DFT results

PW91 predicts that Na2Zn2CSe (P4mm) has a mean electron mass of 0.12 electron masses. RPBE predicts that an antimony-for-germanium substitution in GeSi3C3Sn (P3m1) (1/4 substitution) (remark: doubtful: it includes the strain energy of another functional's geometry) has a substitution energy of 0.99 eV. PET-OMat-S (machine-learned potential) predicts that La3Sc(0001) surface (P63/mmc) (d_slab = 8.5 Å) has a surface energy of 0.66 J/m². PET-OMat-S (machine-learned potential) predicts that RuNi2Al3 (P2/m) has a volume of 12.6 Å³ per atom. MACE-MPA-0 (machine-learned potential) predicts that a neutral vacant manganese site in MnS2 (Pa-3) (manganese-rich, 24 atoms/cell) has a defect formation energy of 1.59 eV. PBEsol predicts that a silver-for-copper substitution (site 1 of 3) in AuCuSn2 (P312) (with 16.7% silver) has a density of states within about 0.4 eV of the Fermi level of 0.353 states/eV per atom. PBE gives the (11-20) surface of ScV2N2Br (P-6m2) (7.8 Å film) a surface energy of 0.58 J/m². r2SCAN predicts that Ga4YInAl4N10 (Pm) (remark: doubtful: it includes the strain energy of another functional's geometry) has an energy of mixing from Ga2InAl2N5 and Ga2YAl2N5 in the R3m structure of -16.52 meV/atom. r2SCAN+rVV10 predicts that AlBN2 (Amm2) (remark: doubtful: the cell and its end members may not have kept one structure) has an energy of mixing from BN and AlN in the P-6m2 structure of 215.0 meV/atom. SevenNet-0 (machine-learned potential) gives YScN2(010) surface (C2/m) (d_slab = 8.3 Å) a surface energy of 2.10 J/m². PBEsol gives Sc2GaN3(10-10) surface (P-3m1) (d_slab = 5.4 Å) an ionization potential of 5.24 eV. r2SCAN gives B1 SrS(001) surface (d_slab = 11.8 Å) an electron affinity of 1.89 eV. PBE predicts that ordered Si0.5Sn0.5 (P63mc) has a volume of 27.8 Å³ per atom. LDA gives a sheet of MoReS4 (Cm) (2 layers) a density of states within about 0.2 eV of the Fermi level of 0.457 states/eV per atom. PBE+D3(BJ) gives chalcopyrite-type CuPN2(110) surface (d_slab = 4.6 Å) an ionization potential of 5.49 eV. RPBE gives t-ZrO2(100) surface (d_slab = 3.6 Å) (remark: doubtful: it includes the strain energy of another functional's geometry) a surface energy of 0.68 J/m². Measurements on ZrO2 (tetragonal, P42/nmc) find a mean surface energy of 0.9 J/m² (powder, nanostructure, surface enthalpy, nanocrystalline, area from XRD crystallite size, oxide melt solution calorimetry).